- Na3CeF8 in Pm-3m: r2SCAN meta-GGA unscreened plasma energy of free electrons 1.32 eV, lowest plasmon 0.97 eV, width of clear window above plasmon 2.57 eV, sunlight absorbed by an opaque piece 88 %, daylight through a 10 nm film 98 %, mean interband ε2 from 800 to 2500 nm 0.51
- InF in Pnma: r2SCAN+rVV10 unscreened plasma energy of free electrons 1.85 eV, least unscreened plasma energy over polarisations 1.08 eV, lowest plasmon 0.67 eV, width of clear window above plasmon 0.44 eV, sunlight absorbed by an opaque piece 71 %, daylight through a 10 nm film 54 %
- Cu3Te2Se in Imm2: r2SCAN meta-GGA unscreened plasma energy of free electrons 4.91 eV, least unscreened plasma energy over polarisations 4.22 eV, lowest plasmon 2.59 eV, width of clear window above plasmon 0.00 eV, plasmonic quality −ε1/ε2 at 633 nm 3.8, sunlight absorbed by an opaque piece 28 %
- Ag4Zn3 in P6/mmm: r2SCAN meta-GGA unscreened plasma energy of free electrons 7.82 eV, least unscreened plasma energy over polarisations 7.42 eV, lowest plasmon 7.35 eV, plasmonic quality −ε1/ε2 at 633 nm 0.68, sunlight absorbed by an opaque piece 23 %, daylight through a 10 nm film 23 %
- BaCu3Sb2 in C2/m: r2SCAN meta-GGA unscreened plasma energy of free electrons 3.08 eV, least unscreened plasma energy over polarisations 1.96 eV, lowest plasmon 12.63 eV, sunlight absorbed by an opaque piece 54 %, daylight through a 10 nm film 32 %, width of hyperbolic range 0.00 eV
- SrMgPdAg in R3m: r2SCAN meta-GGA unscreened plasma energy of free electrons 5.16 eV, least unscreened plasma energy over polarisations 4.09 eV, lowest plasmon 5.27 eV, plasmonic quality −ε1/ε2 at 633 nm 1.5, sunlight absorbed by an opaque piece 30 %, daylight through a 10 nm film 54 %
- Y2PdGa6 in P-3m1: r2SCAN meta-GGA unscreened plasma energy of free electrons 4.27 eV, least unscreened plasma energy over polarisations 3.86 eV, lowest plasmon 14.28 eV, plasmonic quality −ε1/ε2 at 633 nm 0.23, sunlight absorbed by an opaque piece 36 %, daylight through a 10 nm film 20 %
- Zr8NS2 in C2/m: r2SCAN meta-GGA unscreened plasma energy of free electrons 2.91 eV, least unscreened plasma energy over polarisations 2.50 eV, lowest plasmon 18.39 eV, sunlight absorbed by an opaque piece 42 %, daylight through a 10 nm film 21 %, width of hyperbolic range 0.00 eV
- Sc2AgIn in Fm-3m: r2SCAN meta-GGA unscreened plasma energy of free electrons 3.02 eV, lowest plasmon 12.11 eV, sunlight absorbed by an opaque piece 50 %, daylight through a 10 nm film 34 %, mean interband ε2 from 800 to 2500 nm 26
- ordered Ta0.4375Nb0.5625 in Pm-3m: r2SCAN meta-GGA unscreened plasma energy of free electrons 8.29 eV, lowest plasmon 11.24 eV, plasmonic quality −ε1/ε2 at 633 nm 0.25, sunlight absorbed by an opaque piece 31 %, daylight through a 10 nm film 32 %, mean interband ε2 from 800 to 2500 nm 7.9
- TbNi2Sb2 in P4/nmm: r2SCAN meta-GGA unscreened plasma energy of free electrons 3.95 eV, least unscreened plasma energy over polarisations 3.54 eV, lowest plasmon 15.77 eV, sunlight absorbed by an opaque piece 44 %, daylight through a 10 nm film 26 %, width of hyperbolic range 0.00 eV
- Ca4AgSn3 in P4/mmm: r2SCAN meta-GGA unscreened plasma energy of free electrons 4.33 eV, lowest plasmon 11.74 eV, plasmonic quality −ε1/ε2 at 633 nm 0.42, sunlight absorbed by an opaque piece 36 %, daylight through a 10 nm film 33 %, width of hyperbolic range 0.00 eV